aqueous [Hf(C3H2O4)(OH)4]²⁻, octahedral, singlet, ligand bound by 2 carboxyl O; ligand, in any protonation state: malonate
functional: ωB97M-V/SMD//B3LYP-D4 with no outer waters
Hf IAO atomic charge: 1.65 e
intrinsic atomic orbital charge on the malonate ligand: -1.46 e
mean q<sub>IAO</sub> per OH ligand: -0.55 e
net atomic charge of the most positive H from IAO population analysis: 0.388 e

[Hf(C<sub>2</sub>H<sub>5</sub>O<sub>2</sub>)(OH)<sub>3</sub>(H<sub>2</sub>O)](aq), distorted octahedral, singlet, ligand bound by 1 alcohol O and 1 alcohol OH, protonated at coordinated alcohol O; ligand, in any protonation state: ethylene glycol
functional: ωB97M-V/SMD//B3LYP-D4 with no outer waters
Hf IAO atomic charge: 1.69 e
intrinsic atomic orbital charge on the ethylene glycol ligand: -0.35 e
mean q<sub>IAO</sub> per OH ligand: -0.50 e
total IAO partial charge of the H₂O ligand: 0.17 e
net atomic charge of the most positive H from IAO population analysis: 0.435 e

[Hf(O<sub>2</sub>)(OH)<sub>4</sub>(H<sub>2</sub>O)]²⁻ dianion in the aqueous phase, distorted pentagonal bipyramidal, singlet, ligand bound by 2 O; ligand, in any protonation state: peroxide
functional: ωB97M-V/SMD//B3LYP-D4 with no outer waters
Hf IAO atomic charge: 1.59 e
intrinsic atomic orbital (IAO) charge of the O<sub>2</sub> ligand: -1.25 e
mean q<sub>IAO</sub> per OH ligand: -0.62 e
total IAO partial charge of the H₂O ligand: 0.13 e
net atomic charge of the most positive H from IAO population analysis: 0.424 e

[Hf(NH<sub>2</sub>O)(OH)(H<sub>2</sub>O)<sub>5</sub>]²⁺(aq), distorted dodecahedral, singlet, ligand bound by 1 O on N and 1 amine N; ligand, in any protonation state: hydroxylamine
functional: ωB97M-V/SMD//B3LYP-D4 with no outer waters
Hf IAO atomic charge: 1.71 e
intrinsic atomic orbital (IAO) charge of the NH<sub>2</sub>O ligand: -0.29 e
hydroxide ligand IAO charge: -0.46 e
average H2O ligand charge (IAO): 0.21 e
net atomic charge of the most positive H from IAO population analysis: 0.448 e

aqueous [Hf(OH)5(H2O)]⁻, octahedral, singlet
functional: ωB97M-V/SMD//B3LYP-D4 with no outer waters
Hf IAO atomic charge: 1.66 e
mean q<sub>IAO</sub> per OH ligand: -0.56 e
total IAO partial charge of the H₂O ligand: 0.15 e
net atomic charge of the most positive H from IAO population analysis: 0.429 e

[Hf(NO<sub>3</sub>)(OH)(H<sub>2</sub>O)<sub>5</sub>]²⁺(aq), dodecahedral, singlet, ligand bound by 2 O; ligand, in any protonation state: nitrate
functional: ωB97M-V/SMD//B3LYP-D4 with no outer waters
Hf IAO atomic charge: 1.80 e
intrinsic atomic orbital (IAO) charge of the NO<sub>3</sub> ligand: -0.55 e
hydroxide ligand IAO charge: -0.40 e
average H2O ligand charge (IAO): 0.23 e
net atomic charge of the most positive H from IAO population analysis: 0.457 e

[HfF<sub>4</sub>(H<sub>2</sub>O)<sub>2</sub>](aq), oct., spin mult. 1
functional: ωB97M-V/SMD//B3LYP-D4 with no outer waters
Hf IAO atomic charge: 1.92 e
average F ligand charge (IAO): -0.58 e
average H2O ligand charge (IAO): 0.20 e
net atomic charge of the most positive H from IAO population analysis: 0.449 e

[HfCl<sub>2</sub>(OH)<sub>4</sub>]²⁻ dianion in the aqueous phase, oct., spin mult. 1
functional: ωB97M-V/SMD//B3LYP-D4 with no outer waters
Hf IAO atomic charge: 1.50 e
average Cl ligand charge (IAO): -0.66 e
mean q<sub>IAO</sub> per OH ligand: -0.55 e
net atomic charge of the most positive H from IAO population analysis: 0.383 e

[Hf(C<sub>3</sub>H<sub>4</sub>O<sub>3</sub>)(OH)<sub>2</sub>(H<sub>2</sub>O)<sub>3</sub>](aq), pentagonal bipyramidal, singlet, ligand bound by 1 alcohol O and 1 carboxyl O; ligand, in any protonation state: L-lactate
functional: ωB97M-V/SMD//B3LYP-D4 with no outer waters
Hf IAO atomic charge: 1.69 e
intrinsic atomic orbital charge on the L-lactate ligand: -1.23 e
average H2O ligand charge (IAO): 0.18 e
mean q<sub>IAO</sub> per OH ligand: -0.50 e
net atomic charge of the most positive H from IAO population analysis: 0.439 e